Computed values

AuBa₂Cu(110) surface [Amm2], 9.7-Å-thick slab | BLYP | density of states within about 0.2 eV of the Fermi energy: 0.684 states/eV per atom
PdPtTi₂ [Cmmm], Au substitutional on Pd, sublattice concentration 1/8 | DFT (r2SCAN) | density of states within about 0.4 eV of the Fermi energy: 1.050 states/eV per atom
Cu₈InMg₃ [Cm], Li substitutional on Cu (site 1 of 4), sublattice concentration 1/24 | HISS | density of states within about 0.4 eV of the Fermi energy: 0.316 states/eV per atom
Cu2SiGeO6 [Pmm2] | r2SCAN+D3(BJ) | density of states within about 0.4 eV of the Fermi energy: 0.396 states/eV per atom
ordered PbSn₄Se₂.₅Te₂.₅ [P1], neutral Pb vacancy defect (next to 5 Se and 1 Te), pure-element reservoirs, 40-atom supercell | SevenNet-l3i5 (machine-learned potential) | formation energy E_f: 0.77 eV
NiRh₄(001) surface [Immm], 19.7-Å-thick slab | DFT-PBEsol | density of states within about 0.2 eV of the Fermi energy: 1.739 states/eV per atom
Al₆NbTi [C2/m] | DFT (r2SCAN) | density of states within about 0.2 eV of the Fermi energy: 0.315 states/eV per atom
niobium diphosphide(110) surface [C2/m], 12.0-Å-thick slab | optB86b-vdW | work function φ: 5.18 eV